Simulation summary

Task: estimate the r²SCAN+rVV10 result for tetragonal O$_9$SrV$_4$ (space group P4/n).
Answer: modulus of rigidity 39 GPa and Young modulus 95 GPa

Task: estimate the r2SCAN result for La3AlC3 (space group Pmma).
Answer: modulus of rigidity 33 GPa and Young modulus 85 GPa